DFT results

Q: What does DFT (r2SCAN) give for the tantalum sulfide Ta2S [Pbcm, #57]?
A: The bulk modulus is 159 GPa.